HgBeTe₂ [I-42d], Te interstitial (Teᵢ), under the most favorable growth conditions for the defect
functional: r2SCAN+rVV10 with HSE06 band edges
E_f(q = +2, E_F = E_VBM): 1.82 eV
E_f(q = +1, E_F = E_VBM): 2.06 eV
E_f(q = 0, E_F = E_VBM): 2.59 eV
E_f(q = -1, E_F = E_VBM): 4.45 eV
E_f(q = -2, E_F = E_VBM): 5.96 eV

ScAsS₃ [Pnma], S-on-As antisite (S_As)
functional: r2SCAN+rVV10 with HSE06 band edges
no. of unpaired e⁻ (charge +1): 0.00
no. of unpaired e⁻ (charge 0): 1
no. of unpaired e⁻ (charge -1): 0.00

Mg₂Ti₃O₈ [P6₃mc], vacancy on the Ti sublattice (V_Ti)
functional: r2SCAN with HSE06 band edges
ZPL (e⁻ capture at q = -3): 2.27 eV
d_FC (electron capture, initial charge state -3): 1.12 eV
average phonon energy for electron capture in charge state -3: 62 meV
lower limit of the Huang-Rhys parameter for electron capture at q = -3: 18.0
classical NMP barrier (e⁻ capture, initial charge state -3): 0.30 eV
E_em (radiative e⁻ capture, initial charge -3): 1.16 eV

triclinic CaGe₂O₅, vacancy on the Ca sublattice (V_Ca), under the most favorable growth conditions for the defect
functional: r2SCAN with HSE06 band edges
E_f(q = +2, E_F = E_VBM): 3.73 eV
E_f(q = +1, E_F = E_VBM): 4.04 eV
E_f(q = -1, E_F = E_VBM): 5.26 eV
E_f(q = -2, E_F = E_VBM): 6.90 eV

Ta₂Mo₂C₃ [C2/m]
functional: DFT (r2SCAN)
calculated band-gap energy: 0.00 eV

(100)-oriented C₁₅H₁₆AgN₃O₃S surface [P-1], top layer H (out of CH₃S), then a half-occupied layer of H, C, a half-occupied layer of H, CH₂S (out of CH₃S) and C, from the bulk band edges
functional: r2SCAN+rVV10
conduction band minimum below the vacuum level: 2.13 eV

6H-ZnS [P63mc], S vacancy, site 2b at 1/3 2/3 0.29, in the growth that favours it most
functional: r2SCAN with HSE06 band edges
ΔH_f (E_F = E_VBM + E_g/2): 2.03 eV

(210)-oriented GdBiO₄ surface [P2₁/c], top layer 2 O (out of 3 O), then O, O, O, O (out of 3 O) and O
functional: DFT (r2SCAN)
local magnetic moment of the topmost Gd atoms: 6.83 Bohr magnetons

stannite CZGSe, Zn-on-Cu antisite (Zn_Cu)
functional: r2SCAN with HSE06 band edges
(+/0) thermodynamic transition level above the valence band edge: 0.80 eV
(+/0) thermodynamic transition level below the conduction band edge: 0.01 eV

BaSrCuSi [R3m]
functional: r2SCAN+rVV10
layer thickness between outermost atomic planes: 4.09 angstrom
strain ε of the layer when freed from the bulk: 1.3 %
bulk interlayer spacing: 8.47 angstrom
minimum interlayer atom–atom distance: 4.86 angstrom

Hf7ZrO16 [P-1], (100) surface, ending in 2 O over 2 O and Hf2O2
functional: DFT (r2SCAN)
calculated band gap at the surface: 4.50 eV

TiNi2Cu [Pmmn], (001) surface, ending in Ti over Cu
functional: DFT (r2SCAN)
vacuum work function: 4.29 eV

corundum (aluminium oxide), Mg–N complex (Mg_Al–N_O)
functional: PBE0
remark: Mg_Al–N_O(+4) can rearrange into a lower defect; Mg_Al–N_O(+4) may not be converged
E_b for Mg_Al (q = +1) + N_O (q = +3) -> (Mg_Al–N_O) (q = +4) (> 0 is attractive): 1.88 eV

C7H7LiO4 [P21/c], N on O's site, site 4e at 0.24 0.05 0.25, in equilibrium with the phases into which the crystal would decompose
functional: r2SCAN+rVV10 with HSE06 band edges
E_f(q = +1, E_F = E_VBM): 1.47 eV
E_f(q = 0, E_F = E_VBM): 1.79 eV
E_f(q = -1, E_F = E_VBM): 3.93 eV

Y4GeO8 [Pnma], N on O's site, site 4c at 0.4 0.25 0.31
functional: r2SCAN with HSE06 band edges
no. of unpaired e⁻ (charge +3): 0.00
no. of unpaired e⁻ (charge +2): 1
no. of unpaired e⁻ (charge +1): 0.00
no. of unpaired e⁻ (charge 0): 1
no. of unpaired e⁻ (charge -1): 0.00

Bi₁₀Se₃ [R-3m]
functional: r2SCAN+rVV10
Bi–Se nearest-neighbor distance: 2.92 angstrom
distance between nearest bismuth atoms: 3.03 angstrom

monoclinic hafnium dioxide, C–Lu complex (C_O–Lu_Hf)
functional: hybrid DFT (HSE06)
remark: shallow levels aren't counted
lowest stable charge state q_min: -3 e

Rb2AgAs3Se6 [P21/c], Pr on Ag's site
functional: hybrid DFT (HSE06)
remark: further charges may be stable; 4f levels left out
(2+/0) thermodynamic transition level above the valence band edge: 0.65 eV
(2+/0) thermodynamic transition level below the conduction band edge: 1.49 eV

Al₇BN₈ [Cm], vanadium at the Al position, crystallographic site 4b, atomic coordinates (0.34, 0.24, 0.17)
functional: r2SCAN with HSE06 band edges
(0/-) thermodynamic transition level above the valence band edge: 4.23 eV
(0/-) thermodynamic transition level below the conduction band edge: 0.86 eV
(-/2-) thermodynamic transition level above the valence band edge: 4.84 eV
(-/2-) thermodynamic transition level below the conduction band edge: 0.24 eV

(110)-oriented AgAl(SO₄)₂ surface [C2/m], top layer a half-occupied layer of O, then S, a half-occupied layer of O and 2 O, from the bulk band edges
functional: DFT (r2SCAN)
conduction band minimum below the vacuum level: 5.00 eV

NaAuBr₄ [P2₁/c]
functional: r2SCAN+rVV10
monolayer electron affinity χ: 5.66 eV
layer thickness between outermost atomic planes: 3.39 angstrom
bulk interlayer spacing: 5.90 angstrom
minimum interlayer atom–atom distance: 3.57 angstrom

Ba3SnTeS4 [Cmcm], F on S's site, site 8f at 0 0.11 0.55
functional: hybrid DFT (HSE06)
(+/-) thermodynamic transition level above the valence band edge: 1.21 eV
(+/-) thermodynamic transition level below the conduction band edge: 1.55 eV

SrAu3Ge [P4/nmm], (100) surface, ending in half a plane of SrAuGe over 2 Au
functional: DFT (r2SCAN)
surface relaxation Δz of the outer Ge atoms (relative to the slab center, outward positive): 0.09 angstrom
surface relaxation Δz of the outer Sr atoms (relative to the slab center, outward positive): -0.24 angstrom
surface relaxation Δz of the outer Au atoms (relative to the slab center, outward positive): -0.23 angstrom

m-zirconium oxide, Ca–Ti complex (Ca_Zr–Ti_Zr)
functional: hybrid DFT (HSE06)
E_b for Fermi energy at mid-gap (> 0 is attractive): 0.35 eV
E_b for Fermi energy at the conduction band edge (> 0 is attractive): -0.35 eV